Calculated properties

| crystal | symmetry | case | functional | remark | result |
|---|---|---|---|---|---|
| gaseous MoO2Cl(NEtMe)⁺ | - | doublet, cation of: chloro(ethylmethylamido)dioxomolybdenum | ωB97X-D3(BJ) | the ion is at best metastable | smallest N-Mo-O angle 103 degrees; largest N-Mo-O angle 108 degrees; O-Mo-O angle 107 degrees |
| gas-phase dissociative electron attachment e⁻ + Al(MeCp)Me2 → Al(MeCp)Me⁻ (rearranged) + CH3 | - | - | ωB97M-V//ωB97X-D3(BJ) | not checked against measurements | thermochemical threshold energy at 0 K 2.31 eV |
| low-density amorphous InGaZnO4 (4.75 g/cm³) | - | H atom (neighbours Ga at 1.59 Å (which has 3 O), Zn at 2.02 Å (4 O); nearest O at 2.46 and 2.69 Å) at an O vacancy holding one H (charge 0; as H on metal; the missing O was bonded to 2 In, 1 Ga and 1 Zn; nearest metals Zn at 2.0 Å, Ga at 2.2 Å, In at 2.6 Å, In at 2.9 Å and Ga at 3.2 Å) | LAK on r2SCAN geometries | not checked against measurements; a learned potential made the glass; this form is never the stable one in HSE06 | isotropic ¹H hyperfine coupling 9.3 MHz; principal ¹H hyperfine value (smallest in size) 8.3 MHz; principal ¹H hyperfine value (middle in size) 8.6 MHz; principal ¹H hyperfine value (largest in size) 10.9 MHz |
| the gas-phase dissociative electron attachment e⁻ + Ru(PhEt)(dmbd) → Ru(PhEt)⁻ + dmbd | - | PhEt: ethylbenzene, dmbd: 2,3-dimethylbutadiene | B2GP-PLYP-D3(BJ)//ωB97X-D3(BJ) | not checked against measurements | thermochemical threshold energy at 0 K 3.65 eV |
| m-HfO2 | - | N(i)-H(i) pair, M_tot = 1 μ_B at q = +1, M_tot = 0 μ_B at q = 0, metastable state at q = 0 | HISS | one charge is never the lowest (negative U); such barriers missed their lab check, and real ones can be far lower | classical capture barrier from the configuration-coordinate curves (electron capture at charge +1) 0.93 eV; Marcus capture barrier (electron capture at charge +1) 0.84 eV |
| bare W(110) surface | - | Mo(CO)6 adsorbed on a full inhibitor layer of butyl(dimethylamino)dimethylsilane (bound by SiMe2(nBu)(NMe2) → SiC8H20N* + ½ H2; 2.0 per nm²), less one molecule per cell,, cell footprint 1.48 nm² | r2SCAN+rVV10 | not checked against measurements; its electronic state is in doubt | molecular adsorption energy (negative if bound) -0.60 eV |
| amorphous Al2O3 with 7.2 OH per nm² | - | reaction C6H5S* + H* → PhSH at a full inhibitor layer of benzenethiol (bound by PhSH + OH* → C6H5S* + H2O; 2.7 per nm²), 1.11 nm² cell | transition-state theory on r2SCAN+rVV10 | this method missed its lab check on layers' densities and losses; one patch of a glass that a learned potential made; the reference surface relaxed to a lower form; the slab has a lower form | Arrhenius activation energy of the forward reaction (250 °C) 0.17 eV; log10 of the prefactor of the forward reaction in s⁻¹ (250 °C) 13.1; log10 of the rate constant of the forward reaction in s⁻¹ (250 °C) 11.5; log10 of the reverse rate constant in s⁻¹ (250 °C) 8.6 |
| bare Ru(0001) surface | - | reaction [C4H9N]H* + Hf(NMe2)4 → [C4H9N]Hf(NMe2)3* + HNMe2 (Hf(NMe2)4 = tetrakis(dimethylamido)hafnium) at a full inhibitor layer of butylamine (bound by BuNH2 → C4H10N* + ½ H2; 2.5 per nm²), cell footprint 1.57 nm² | rev-vdW-DF2//r2SCAN+rVV10 | not checked against measurements; the separated products may be too high | reaction energy (from the separated reactants to the separated products) 0.25 eV |
| Nb | Im-3m | vacancy-assisted Ru migration, on the Nb sublattice, in a pair with one Nb vacancy | optB86b-vdW on r2SCAN geometries | the same calculation in r2SCAN missed its lab check on differences between solutes | activation energy of diffusion with equilibrium vacancies 4.27 eV; activation energy of diffusion at a fixed vacancy concentration 1.47 eV |
| amorphous In-Ga-Zn oxide (In:Ga:Zn = 2:3:1) | - | In atom (bonded to 6 O at 2.03 to 2.62 Å), defect-free, quenched sample 2 | r²SCAN | such values missed their lab check, which had only other elements; a learned potential made the glass | quadrupole coupling C_Q of ¹¹⁵In -261 MHz; field-gradient asymmetry η 0.78 |
| Si-N cleavage reaction in silicon nitride wet etching by aqueous HF2⁻ (model cluster Si(NHSiH3)2(OH)-NHSiH3) | - | 1 M etchant, 3 more waters treated explicitly, associative channel | DLPNO-CCSD(T)/CBS//B3LYP-D4 plus ωB97M-V/SMD solvation | this method missed its lab check | Gibbs energy of the reactant complex relative to the separated reactants (25 °C) 19.5 kJ/mol; Gibbs energy of the first transition state relative to the separated reactants (Si-F forms, 25 °C) 60.8 kJ/mol; Gibbs energy of the first intermediate relative to the separated reactants (adduct, 25 °C) 28.1 kJ/mol; Gibbs energy of the second transition state relative to the separated reactants (2 H transfers, 25 °C) 53.7 kJ/mol; Gibbs energy of the second intermediate relative to the separated reactants (adduct, 25 °C) -2.9 kJ/mol; Gibbs energy of the third transition state relative to the separated reactants (Si-N breaks, 25 °C) 7.4 kJ/mol |
| gas-phase dissociation nPrCHO → CH3CH2CH2CO + H | - | parent molecule: butanal | ωB97M-V//ωB97X-D3(BJ) | not checked against measurements | bond dissociation energy at 0 K 3.75 eV |
| the reactant complex of the gas-phase oxidative addition Rh(C2H4)Cp + CH3OH → RhH(C2H4)(CH3O)Cp | - | singlet | ωB97X-D3(BJ) | - | O-H distance (bond that the reaction breaks) 0.97 Å; O-H Mayer bond order (bond that the reaction breaks) 0.95; Rh-O distance (bond that the reaction forms) 2.20 Å; Rh-O Mayer bond order (bond that the reaction forms) 0.24; Rh-H distance (bond that the reaction forms) 2.64 Å; Rh-H Mayer bond order (bond that the reaction forms) 0.00 |
| SiC | P63mc | recoil event initiated on the carbon sublattice, primary knock-on atom with 4 bonds to Si on one of the crystallographically distinct 4H sites, supercell of 192 atoms at 0 K, launched in the [-0.03 -0.97 1 0.8] direction, 57° from head-on to a bonded atom, along a line missing the silicon atom 4.1 Å ahead by 1.6 Å | r2SCAN molecular dynamics | not checked against measurements; from the kinematics of one head-on collision with a free atom | minimum Xe ion energy to give the threshold recoil (for any lasting damage) 70.3 eV; minimum electron energy to give the threshold recoil (for any lasting damage) 107 keV |
| polar orthorhombic HfO2 with Sn substituting for 18.8% of the cations | - | zero external stress, one Hf26Sn6O64 SQS supercell, one domain, index 1 for the long axis and 3 for the polar axis, pointing along P relative to fluorite | HSE06 | not checked against measurements | elastic constant C11 105 GPa; elastic constant C22 369 GPa; elastic constant C33 342 GPa; elastic constant C23 99 GPa; elastic constant C13 -22 GPa; elastic constant C12 48 GPa |
| elementary step Mo((CH3)3CN)(ads) → Mo(ads) + (CH3)3CN(ads) on the Mo(111) surface | - | - | rev-vdW-DF2 | - | Mo-N distance in the transition state (breaking bond) 3.23 Å; magnitude of the transition state's imaginary frequency (rigid slab) 76 cm-1; net Bader charge on the adsorbate in the transition state -1.01 e; zero-point correction to the forward barrier -0.03 eV |
| wet-etch step in which HF in water breaks the Ge-O bond of GeF3-OSiH3 (cluster model of the oxide formed on SiGe) | - | 1 M etchant, 3 more waters treated explicitly, associative channel | LC-ωPBE-D3(BJ)/SMD//B3LYP-D4 | this method missed its lab check; no saddle was found, so a constrained structure stands in for it; in ωB97M-V/SMD it lies below a neighboring minimum, so is no barrier from that side | Gibbs energy of the first transition state relative to the separated reactants (Ge-O forms, 25 °C) 32.8 kJ/mol |
| HF2⁻-mediated In–N bond breaking in aqueous [In(OH)3–NH2]⁻ (cluster model for InN under alkaline conditions) | - | with 3 extra explicit water molecules and 1 M etchant, route where the new group first attaches to the metal | ωB97M-V/SMD//B3LYP-D4 | this method missed its lab check; continuum solvation is poor at so high a charge; the metal has fewer neighbors than in many solids, so may react far more easily than its film; the metal may hold too few waters; ωB97M-V's barriers on metals are below measured ones | Gibbs energy barrier at 25 °C (largest rise from the reactants or any minimum reached first) 29.5 kJ/mol; log10 of the Eyring rate per bond in s⁻¹ (25 °C, 1 mol/L of etchant) 7.6 |
| Cu_2 on clean Ta-terminated θ-TaN(0001) | - | lowest in energy among the flat-lying isomers | PBEsol | - | shortest Cu-Cu distance within the cluster 2.65 Å; shortest distance to a surface Ta atom 2.51 Å; net Bader charge on the cluster -0.77 e; net Hirshfeld spin moment on the cluster 0.0 μB; adhesion energy against the free cluster frozen in this shape (positive if bound) 6.42 eV |
| a-Ga2O3 containing one V_O | - | 180-atom model no. 3, EF = E_CBM, chemical potential from ½O2 | HSE06 | a learned potential made the glass; not checked against measurements | lowest formation energy plus long-range migration barrier (charge +2) 5.06 eV |
| cubic In2O3 | - | Mg(In) defect, charge 0, spin 1/2, on the In site with 6 O at a mean 2.19 Å, about C2 symmetry, nucleus: Mg with 6 O at 2.09 to 2.17 Å, part of the defect, 2.09 Å from the atom with the most spin | HSE06 | a lower, rearranged state exists; the isotropic part lacks core polarization | isotropic ²⁵Mg hyperfine coupling a 4.76 MHz; axial ²⁵Mg hyperfine coupling b (A∥ = a + 2b) 0.15 MHz |
| HCl on the clean rutile TiO2(110) surface | - | coverage 0.87 per nm², reacted: split into Cl (on Ti) and H (on O), 1 Cl-H bond opened | r2SCAN+rVV10 | - | net Bader charge on the adsorbate's original atoms 0.04 e; vacuum level shift on adsorption 0.12 eV |
| isolated neutral Ar–Bi atom pair | - | unrestricted formalism, lowest electronic state obtained | scalar-relativistic PBE0 | unlike r2SCAN's | net number of unpaired spins (0.5 Å apart) 1 |
| Si–Ge bond-breaking step in the wet etching of SiGe (modeled by the Si(GeH3)(OH)2-GeH3 cluster) by aqueous HF with acetic acid | - | 3 additional explicit water molecules, 1 M preassociated etchant, associative pathway | PBE0-D3(BJ)/SMD//B3LYP-D4 | this method missed its lab check | Gibbs energy of the reactant complex relative to the separated reactants (25 °C) 13.4 kJ/mol; Gibbs energy of the first transition state relative to the separated reactants (Si-F forms and H transfer, 25 °C) 49.2 kJ/mol; Gibbs energy of the first intermediate relative to the separated reactants (adduct, 25 °C) 42.7 kJ/mol; Gibbs energy of the second transition state relative to the separated reactants (Si-Ge breaks, 25 °C) 54.9 kJ/mol; Gibbs energy of the second intermediate relative to the separated reactants (with the bond broken and a new group on the center, 25 °C) 40.3 kJ/mol; Gibbs energy of the third transition state relative to the separated reactants (2 H transfers, 25 °C) 40.5 kJ/mol |
| clean Si-Co-Si trilayer-terminated CoSi2(111) | - | S atom (bonded to H and C, and to Co of the surface) of intact adsorbed MeSH, coverage 0.91 × 10¹⁴ cm⁻² | r2SCAN+rVV10 | - | bond length S-H 1.36 Å; bond length S-C 1.82 Å; bond length S-Co (to the surface) 2.24 Å; height above the adsorbate-free surface's top heavy atom 1.9 Å |
| zircon-type ZrSiO4 | - | Br(O) defect | DD-RSH-CAM | this method missed its lab check | transition level above valence band (+1/-1) 6.03 eV; transition level below conduction band (+1/-1) 1.95 eV |
| interstitial H near the Si3N4/Si(001) interface | - | 1.3 Å into the amorphous Si3N4 from interface 2, bonded to 1 N at charge +1, bonded to 1 Si at charge -1, Fermi level at the VBM of Si, against H2 molecules | HISS | one site in one model; its depth differs with its charge; not checked against measurements | formation energy (charge -1) 1.51 eV |
| LuSi | Cmcm | Cl(i) defect | r2SCAN + defect scattering theory | not checked against measurements | residual resistivity in the dilute limit (averaged over directions) 33.7 μΩ cm per at.%; residual resistivity in the dilute limit (along a) 51.8 μΩ cm per at.%; residual resistivity in the dilute limit (along b) 39.9 μΩ cm per at.%; residual resistivity in the dilute limit (along c) 9.26 μΩ cm per at.% |
| the gas-phase reaction In(dmae) → In + dmae | - | dmae: 2-dimethylaminoethoxo | a collision-limit estimate on PBE0-D3(BJ) | not checked against measurements; spin-orbit coupling is treated only roughly | log10 of an upper bound on the high-pressure rate constant in s⁻¹ (200 °C) -21.4; log10 of an upper bound on the high-pressure rate constant in s⁻¹ (300 °C) -14.7; log10 of an upper bound on the high-pressure rate constant in s⁻¹ (400 °C) -10.0 |
| a-In–Ga–Zn–O with cation ratio In:Ga:Zn = 3:1:2 | - | O atom (bonded to 1 In, 1 Ga and 1 Zn; 3.05 Å from the defect) at an O vacancy (charge 0; the missing O was bonded to 1 In and 3 Zn; nearest metals In at 1.7 Å, Zn at 2.0 Å, Zn at 2.3 Å, Zn at 2.5 Å and Zn at 3.4 Å) | LAK on r2SCAN geometries | such values missed their lab check; a learned potential made the glass; it may ionize in a larger cell | quadrupole coupling C_Q of ¹⁷O 4.83 MHz |
| non-crystalline SiO2 carrying 4.1 OH per nm² of surface | - | C atom (in C2H2; bonded to H and C, and to Si of the surface) of reacted C2H2 (inserted into a surface Si-O bond), coverage 0.69 × 10¹⁴ cm⁻² | r2SCAN+rVV10 | one small patch, and a learned potential made the glass; the surface is metastable, as it has a lower form; other products may be lower | bond length C-H 1.09 Å; bond length C-C 1.34 Å; bond length C-Si (to the surface) 1.84 Å; height above the adsorbate-free surface's top heavy atom -0.4 Å |
| the gas-phase reaction YF3 → YF2 + F | - | - | PBE0-D3(BJ) | not checked against measurements | bond dissociation enthalpy at 298 K 631.8 kJ/mol; reaction entropy at 298 K and 1 bar 135 J/(mol K) |